Relaxed structures from a DFT study of the gas-phase protolysis RhF6 + (CH3)3CNH2 → Rh((CH3)3CNH)F5 + HF

They can include metastable forms and fragments. Learned potentials proposed many of the starting structures.

The products' complex (4 C, 6 F, 11 H, 1 N and 1 Rh atoms, quartet), relaxed in ωB97X-D3(BJ):
23
pbc="F F F"
Rh 0.414 -1.763 1.335
F 1.469 -0.481 2.153
F -1.069 -1.157 2.188
F -0.639 -3.11 0.493
F 0.869 -2.956 2.664
F -0.803 -2.571 -1.948
F 1.792 -2.236 0.242
C 1.377 1.323 -0.563
H 1.76 0.847 -1.478
H 2.013 1.042 0.287
H 1.406 2.415 -0.694
C -0.101 0.921 -0.298
C -0.981 1.285 -1.503
H -2.021 0.967 -1.338
H -0.971 2.376 -1.646
H -0.61 0.813 -2.427
C -0.616 1.573 0.988
H -1.647 1.257 1.199
H -0.605 2.665 0.854
H 0.015 1.32 1.849
N -0.066 -0.519 -0.192
H -0.81 -2.982 -1.083
H -0.175 -1.029 -1.08

The reactants' complex (4 C, 6 F, 11 H, 1 N and 1 Rh atoms, quartet), relaxed in ωB97X-D3(BJ):
23
pbc="F F F"
Rh 0.078 1.624 2.69
F 0.949 1.593 1.053
F -0.864 1.52 4.224
F 0.005 3.456 2.647
F -1.556 1.532 1.7
F 0.199 -0.294 2.661
F 1.689 1.712 3.568
C 1.403 -1.119 -0.899
H 1.463 -2.009 -0.254
H 1.994 -0.311 -0.443
H 1.837 -1.371 -1.877
C -0.051 -0.672 -1.088
C -0.91 -1.826 -1.676
H -1.962 -1.524 -1.784
H -0.508 -2.067 -2.671
H -0.854 -2.725 -1.045
C -0.171 0.587 -1.955
H -1.222 0.9 -2.057
H 0.224 0.374 -2.959
H 0.404 1.412 -1.511
N -0.614 -0.394 0.204
H -0.216 -0.743 1.1
H -1.316 0.344 0.373
